Simulation summary

We ran DFT (r2SCAN) on an O atom (bonded to 2 In and 1 Ga at 1.83 to 2.15 Å) in amorphous phase of In-Ga-Zn-O with 10:1:1 cation stoichiometry (melt-quench model no. 2, without defects) (remark: such values missed their lab check; a learned potential made the glass) and found that its nuclear quadrupole coupling constant C_Q of ¹⁷O is 5.51 MHz and its asymmetry ηQ of the quadrupole coupling tensor is 0.67.
When the reaction O-H* + HfCl4 → O-HfCl3* + HCl at a full inhibitor layer of trimethoxy(propyl)silane (bound by Si(nPr)(OMe)3 + H* → SiC5H13O2* + CH4O; 2.5 per nm²), less one molecule per cell, on amorphous HfO2 with 6.7 OH per nm² (1.19 nm² cell, gas at 10 Pa) is calculated with transition-state theory on ωB97M-V//r2SCAN+rVV10 (remark: not checked against measurements; one patch of a glass that a learned potential made; with estimated vibrations), the log10 of the net turnover frequency in s⁻¹ at 150 °C, neglecting competing reactions is 3.8, the log10 of the net turnover frequency in s⁻¹ at 250 °C, neglecting competing reactions is 4.1 and the log10 of the net turnover frequency in s⁻¹ at 350 °C, neglecting competing reactions is 4.1.
When gas-phase Mo(CO)(NH3) fragmentation yielding Mo(NH3) and CO is calculated with PBE0-D3(BJ)//ωB97X-D3(BJ) (remark: not checked against measurements; a ground state's spin is unsure), the bond dissociation energy D_0 is 1.50 eV.
We ran DD-PBE0 on HSE06 geometries on a vacancy of O next to a vacancy of O in HfSiO4 (I41/amd) (charge -1, spin 1/2, about C1 symmetry, nucleus: Si with 3 O at 1.68 to 1.70 Å, 2.75 Å from the atom with the most spin) (remark: this charge is never the stable one; the isotropic part lacks core polarization) and found that its isotropic ²⁹Si hyperfine parameter A_iso is -6.15 MHz and its silicon-29 dipolar hyperfine coupling constant (A∥ − A_iso)/2 is -6.32 MHz.
We ran HSE06 (partly with r2SCAN force constants) + T-matrix and Boltzmann transport on the point defect H_i in AlN (aluminum nitride) (q = +1, without phonon-carrier scattering, orientational average) (remark: the same calculation in r2SCAN missed its lab check on dopants that give free carriers; the defect's scattering is probably a little low; rough, as an atom is too loosely held to be harmonic) and found that its kL (300 K, defect conc. 1e17 cm⁻³) is 338 W/(m·K), its lattice thermal conductivity κL (300 K, 1e18 defects/cm³) is 321 W/(m·K), its lattice heat conductivity for 1 × 10¹⁹ defects per cubic centimeter at room temperature is 259 W/(m·K), its κph (T = 300 K, N_def = 1 × 10²⁰ cm⁻³) is 133 W/(m·K) and its phonon heat conductivity for 1 × 10²¹ defects per cubic centimeter at room temperature is 46.9 W/(m·K).
When the band of the O-H stretch of hydrogen-bonded OH bonded to Si (12 modes per cell) on OH/4H-SiC(0001) (1 ML, Si on-top sites) (simulation cell of 1.0 nm²) is calculated with DFT (PBEsol) (remark: an idealized termination), the harmonic band position averaged over modes with intensities as weights is 3459 cm⁻¹.
When Co on Ti's site in TiSi2 (Cmcm) is calculated with LAK + defect scattering theory (remark: not checked against measurements), the orientationally averaged specific residual resistivity (dilute limit) is 122 μΩ cm per at.%.
We ran hybrid DFT (HSE06) on the point defect Cl_O in Si2ON2 (disilicon dinitride oxide) (#36) and found that its dNN(Cl–Si) at q = +1 is 2.18 Å, its magnitude of the Cl displacement from its lattice site for defect charge +1 is 0.63 Å, its dNN(Cl–Si) at q = -1 is 2.42 Å and its magnitude of the Cl displacement from its lattice site for defect charge -1 is 1.83 Å.